Compound	Symmetry	Case	Method	Density of electronic states g(E) within roughly 0.2 eV on either side of the Fermi level [states/eV per atom]
HfPdCuGa2	I-4m2	using the HfPdCuSi2 cell parameters	DFT-PBEsol	0.628